| compound | space group | theory | result |
|---|---|---|---|
| tetragonal TiCuSi2 | I4/mmm | r2SCAN meta-GGA | avg. Bader vol. (Ti) 10.0 Å3; avg. Bader vol. (Cu) 12.2 Å3; avg. Bader vol. (Si) 16.3 Å3 |
| orthorhombic LaSc2Te4 | Cmcm | r2SCAN+rVV10 | avg. Bader vol. (La) 23.6 Å3; avg. Bader vol. (Sc) 12.2 Å3; avg. Bader vol. (Te) 40.4 Å3 |
| monoclinic KLaSiS4 | P2_1 | r2SCAN+rVV10 | avg. Bader vol. (K) 21.5 Å3; avg. Bader vol. (La) 20.9 Å3; avg. Bader vol. (Si) 5.4 Å3; avg. Bader vol. (S) 32.5 Å3 |
| monoclinic Sc2Zr4Ga3C3 | C2/c | r2SCAN meta-GGA | avg. Bader vol. (Sc) 11.7 Å3; avg. Bader vol. (Zr) 13.9 Å3; avg. Bader vol. (Ga) 26.6 Å3; avg. Bader vol. (C) 15.6 Å3 |
| orthorhombic La4CuAu3 | Pmm2 | r2SCAN meta-GGA | avg. Bader vol. (La) 24.4 Å3; avg. Bader vol. (Cu) 25.4 Å3; avg. Bader vol. (Au) 31.5 Å3 |
| monoclinic LiTlInI3 | P2_1/m | r2SCAN+rVV10 | avg. Bader vol. (Li) 4.1 Å3; avg. Bader vol. (Tl) 32.8 Å3; avg. Bader vol. (In) 33.7 Å3; avg. Bader vol. (I) 50.5 Å3 |
| cubic Pu3CSb | Pm-3m | r2SCAN meta-GGA | avg. Bader vol. (Pu) 22.6 Å3; avg. Bader vol. (C) 13.6 Å3; avg. Bader vol. (Sb) 38.0 Å3 |
| monoclinic La2Au2Al | C2/m | r2SCAN meta-GGA | avg. Bader vol. (La) 24.4 Å3; avg. Bader vol. (Au) 32.4 Å3; avg. Bader vol. (Al) 12.9 Å3 |
| Zn2NCl | Pna21 | r2SCAN meta-GGA | avg. Bader vol. (Zn) 13.0 Å3; avg. Bader vol. (N) 14.3 Å3; avg. Bader vol. (Cl) 27.0 Å3 |
| Ca[B(OH)4]2·2H2O | P2/c | r2SCAN+rVV10 | avg. Bader vol. (Ca) 11.6 Å3; avg. Bader vol. (H) 1.8 Å3; avg. Bader vol. (B) 1.2 Å3; avg. Bader vol. (O) 15.8 Å3 |
| C4H4MnN8O2 | P21/c | r2SCAN+rVV10 | avg. Bader vol. (Mn) 9.4 Å3; avg. Bader vol. (C) 9.8 Å3; avg. Bader vol. (O) 13.4 Å3; avg. Bader vol. (N) 12.9 Å3; avg. Bader vol. (H) 4.8 Å3 |
| orthorhombic La2Ti2O7 | Cmc2_1 | r2SCAN meta-GGA | avg. Bader vol. (La) 17.8 Å3; avg. Bader vol. (Ti) 6.9 Å3; avg. Bader vol. (O) 12.9 Å3 |
| orthorhombic Pt5In3 | Cmmm | r2SCAN meta-GGA | avg. Bader vol. (Pt) 18.8 Å3; avg. Bader vol. (In) 13.8 Å3 |
| ThCr2Si2-type KNi2Se2 | I4/mmm | r2SCAN meta-GGA | avg. Bader vol. (K) 20.1 Å3; avg. Bader vol. (Ni) 12.7 Å3; avg. Bader vol. (Se) 27.7 Å3 |
| tetragonal La3ZrZn4 | P4/mmm | r2SCAN meta-GGA | avg. Bader vol. (La) 25.2 Å3; avg. Bader vol. (Zr) 18.4 Å3; avg. Bader vol. (Zn) 24.7 Å3 |
| Ruddlesden–Popper NaNdTiO4 | P4/nmm | r2SCAN meta-GGA | avg. Bader vol. (Na) 9.0 Å3; avg. Bader vol. (Nd) 15.8 Å3; avg. Bader vol. (Ti) 7.0 Å3; avg. Bader vol. (O) 14.6 Å3 |
| Y2Ag3 | I4/mmm | r2SCAN meta-GGA | avg. Bader vol. (Y) 16.6 Å3; avg. Bader vol. (Ag) 26.2 Å3 |
| orthorhombic SrAu2ZnGe | Imm2 | r2SCAN meta-GGA | avg. Bader vol. (Sr) 18.9 Å3; avg. Bader vol. (Au) 25.8 Å3; avg. Bader vol. (Zn) 16.5 Å3; avg. Bader vol. (Ge) 20.4 Å3 |
| orthorhombic Ti4Mo2Si5 | Ibam | r2SCAN meta-GGA | avg. Bader vol. (Ti) 10.3 Å3; avg. Bader vol. (Mo) 16.2 Å3; avg. Bader vol. (Si) 17.2 Å3 |
| Nb2Co7 | Fmmm | r2SCAN meta-GGA | avg. Bader vol. (Nb) 13.3 Å3; avg. Bader vol. (Co) 11.9 Å3 |
| rhombohedral Rb8I3BrCl4 | R-3m | r2SCAN+rVV10 | avg. Bader vol. (Rb) 29.7 Å3; avg. Bader vol. (I) 60.6 Å3; avg. Bader vol. (Br) 50.7 Å3; avg. Bader vol. (Cl) 41.4 Å3 |
| orthorhombic SrPdZn2 | Cmcm | r2SCAN meta-GGA | avg. Bader vol. (Sr) 20.4 Å3; avg. Bader vol. (Pd) 23.8 Å3; avg. Bader vol. (Zn) 21.0 Å3 |
| monoclinic Ni7Pt5 | P2 | r2SCAN meta-GGA | avg. Bader vol. (Pt) 16.3 Å3 |
| monoclinic Ca4LaPd2 | P2_1/m | r2SCAN meta-GGA | avg. Bader vol. (Ca) 20.0 Å3; avg. Bader vol. (La) 33.4 Å3; avg. Bader vol. (Pd) 48.4 Å3 |